DFT results

ZrRhAs (space group F-43m) by DFT-PBEsol → formation energy per atom -1.0 eV atom⁻¹
orthorhombic GeS (space group Pnma, No. 62) by r²SCAN+rVV10 → formation energy per atom -0.3 eV atom⁻¹ [measured: formation enthalpy -69 kJ/mol (orthorhombic)]
TiNbRu2 (space group Fm-3m, No. 225) by DFT-PBEsol → formation energy per atom -0.5 eV atom⁻¹
ZnPbP8 (space group P2_1/m, No. 11) by DFT-r2SCAN → formation energy per atom -0.1 eV atom⁻¹
Ta2Ru4CdSn (space group P4/mmm) by r²SCAN+rVV10 → formation energy per atom -0.4 eV atom⁻¹
Rb2Li2Mg3H3F7 (space group I4mm, No. 107) by r²SCAN+rVV10 → formation energy per atom -2.6 eV atom⁻¹
CaAl2C2 (space group I4/mmm, No. 139) by DFT-r2SCAN → formation energy per atom -0.1 eV atom⁻¹
SrPb4Se5 (space group I4/mmm, No. 139) by r²SCAN+rVV10 → formation energy per atom -1.0 eV atom⁻¹
Cd2PCl (space group I-42d, No. 122) by DFT-r2SCAN → formation energy per atom -0.6 eV atom⁻¹
CuAl2Si2As5 (space group C2) by DFT-r2SCAN → formation energy per atom -0.3 eV atom⁻¹
Tl2MgNiAl10F36 (space group P-1, No. 2) by DFT-r2SCAN → formation energy per atom -3.6 eV atom⁻¹
Ba4MgTiNb2O12 (space group R-3m, No. 166) by DFT-r2SCAN → formation energy per atom -3.3 eV atom⁻¹
rock-salt LuSe (space group Fm-3m) by DFT-r2SCAN → formation energy per atom -1.8 eV atom⁻¹
RbKAs (space group R-3m, No. 166) by DFT-r2SCAN → formation energy per atom -0.5 eV atom⁻¹
WFeSn (space group F-43m, No. 216) by DFT-r2SCAN → formation energy per atom 0.3 eV atom⁻¹
Pb3Cd2O8 (space group P63mc) by r²SCANh → formation energy per atom -1.0 eV atom⁻¹